(0001)-oriented β-Si3N4 with 6.0 NH2 and 6.0 NH surface species per nm², band of the Si-N stretch of NH2 bonded to Si (mixed with the motion of the slab's own bonds; 2 modes per cell) at the reacting site before the step N-MoF5* + NH3 → N-MoF4(NH2)* + HF (earlier: MoF6 binds at N-H and loses F as HF; one surface proton had also moved), 1.5 nm² cell
functional: r²SCAN+rVV10
remark: not checked against measurements
infrared intensity (per cell, field normal to the surface): 23 km/mol

clean Si0.5Ge0.5(001)-2×1, band of the bend of SiH bonded to two Cl and Si (the lower in wavenumber of 2 such; one mode per cell) at the reacting site after the step SiH2Cl2(g) → SiHCl2* + H* (at the two atoms of one dimer (bare Si and bare Si)), 2.5 nm² cell
functional: rev-vdW-DF2
remark: not checked against measurements; the product may have lower forms
infrared intensity (per cell, field normal to the surface): 70 km/mol

hydroxylated MgO(111), with 13.1 bridging OH per nm², band of the antisymmetric deformation of CH3 bonded to Si (6 modes per cell) at the reacting site after the step O-H* + SiMe3(NMe2) → O-SiMe3* + HNMe2, 0.9 nm² cell
functional: DFT (PBEsol)
remark: not checked against measurements; the product may have lower forms
infrared intensity (per cell, field normal to the surface): 8.0 km/mol

alpha-cristobalite SiO2 (101) surface carrying 4.9 × 10¹⁴ single silanols/cm², band of the Si-O stretch of O bonded to Hf and Si (mixed with the Hf-O stretch of O bonded to Hf and Si; one mode per cell) at the reacting site before the step O-HfCl3* + H2S → O-HfCl2(SH)* + HCl (earlier: HfCl4 binds at O-H and loses Cl as HCl), 1.6 nm² cell
functional: DFT (PBEsol)
remark: not checked against measurements; rough, from few k-points
infrared intensity (per cell, summed over both in-plane directions): 240 km/mol